## monoclinic ordered Al0.5In0.5B4P3Sb2 [Pm], -2% uniaxial strain along [010]
PET-OMat-S (machine-learned potential) results
total energy per atom referenced to zero strain: 3.840 meV atom⁻¹
uniaxial stress (tension positive): -3.697 GPa

## cubic PbCo2Mn [Fm-3m], -0.75% uniaxial strain along [001]
r2SCAN results
average volume per atom: 14 A^3/atom

## monoclinic Bi3La4Te [P2/c], -1% biaxial strain in the (100) plane
HISS results
mean density of states in a window of roughly ±0.4 eV centred on E_F: 0.262 states/eV per atom
total energy per atom referenced to zero strain: 1.933 meV atom⁻¹
⟨σ_∥⟩ (tension positive): -0.869 GPa

## trigonal Tc3Si2Te6 [P-31c], on the lattice of Mn3Si2Te6
PBEsol results
remark: doubtful: a missing or small moment may come from starting with too little spin, or none
mean density of states in a window of roughly ±0.4 eV centred on E_F: 0.815 states/eV per atom

## monoclinic Sn3PdNi3 [Cm]
HSE06 results
average volume per atom: 16 A^3/atom

## cubic Mo3V [Fm-3m], at 7.5 GPa
r2SCAN results
a: 6.165 Å
crystallographic density D_x: 9.604 g/cm^3
⟨d_NN⟩: 2.670 Å
shortest Mo–neighbor distance in the first coordination shell: 2.670 Å
distance from Mo to its farthest first-shell neighbor: 2.670 Å
volumetric strain: -2.726 %

## Ge4SeTe3 [Cm], +1.8% shear strain between [010] and [001]
B1WC results
computed minimum direct energy gap: 0.884 eV

## monoclinic TaLa2NaO6 [P2_1/c], +1.5% shear strain between [010] and [001]
r2SCAN results
total energy per atom referenced to zero strain: 0.647 meV atom⁻¹
shear stress σ_s: 1.004 GPa

## hexagonal ordered Ta3Ga0.5Al0.5 [P-6m2]
HSE06 results
mean density of states in a window of roughly ±0.2 eV centred on E_F: 0.881 states/eV per atom

## Sr3HfSnO7 [I4mm]
r2SCAN results
crystallographic density D_x: 6.432 g/cm^3
⟨d_NN⟩: 2.173 Å
a: 4.088 Å
lattice parameter c: 20.77 Å
⟨d_NN⟩ (Sn site, 6-fold coordination): 2.044 Å

## InAl3N3P [Cm]
MS-PBEl results
average volume per atom: 15 A^3/atom

## TaTiP [Pnma]
r2SCAN results
average volume per atom: 15 A^3/atom